Task: estimate the PBE0-D3(BJ)//ωB97X-D3(BJ) result for the gas-phase dissociation SiMe2(tBu) → SiMe2 + tBu (remark: not checked against measurements).
Answer: bond dissociation energy at 0 K 2.33 eV

Q: What does ωB97M-V//ωB97X-D3(BJ) give for WFCl2 → WCl2 + F (gas phase) (remark: not checked against measurements; a ground state's spin is unsure)?
A: The bond dissociation energy at 0 K is 5.75 eV.

Task: estimate the PBE0-D3(BJ)//ωB97X-D3(BJ) result for RuO2Cl2 → RuOCl2 + O (gas phase) (remark: not checked against measurements; a ground state's spin is unsure).
Answer: bond dissociation energy at 0 K 3.60 eV

Task: estimate the B2GP-PLYP-D3(BJ)//ωB97X-D3(BJ) result for Ta(O)H → TaO + H (gas phase) (remark: not checked against measurements; a ground state's spin is unsure).
Answer: bond dissociation energy at 0 K 2.39 eV

Task: estimate the ωB97M-V//ωB97X-D3(BJ) result for IrOF4 → IrOF3 + F (gas phase) (remark: not checked against measurements).
Answer: bond dissociation energy at 0 K 2.50 eV

Task: estimate the B2GP-PLYP-D3(BJ)//ωB97X-D3(BJ) result for SiClI → SiI + Cl (gas phase) (remark: not checked against measurements).
Answer: bond dissociation energy at 0 K 4.24 eV

Task: estimate the r2SCAN-D4//ωB97X-D3(BJ) result for SnH3F → SnH2F + H (gas phase) (remark: not checked against measurements).
Answer: bond dissociation energy at 0 K 3.05 eV

Q: What does CCSD(T)//ωB97X-D3(BJ) give for the gas-phase dissociation Cu(PH3) → Cu + PH3 (remark: not checked against measurements)?
A: The bond dissociation energy at 0 K is 0.48 eV.

Q: What does CCSD(T)//ωB97X-D3(BJ) give for SeBr4 → SeBr3 + Br (gas phase) (remark: not checked against measurements)?
A: The bond dissociation energy at 0 K is 1.20 eV.

Task: estimate the CCSD(T)//ωB97X-D3(BJ) result for the gas-phase dissociation GaMe2F → GaMeF + CH3 (remark: not checked against measurements).
Answer: bond dissociation energy at 0 K 3.25 eV

Task: estimate the B2GP-PLYP-D3(BJ)//ωB97X-D3(BJ) result for MoOCl4 → MoCl4 + O (gas phase) (remark: not checked against measurements).
Answer: bond dissociation energy at 0 K 5.07 eV

Task: estimate the PBE0-D3(BJ)//ωB97X-D3(BJ) result for the gas-phase dissociation PMe2(NEt2) → PMe2 + NEt2 (remark: not checked against measurements).
Answer: bond dissociation energy at 0 K 2.76 eV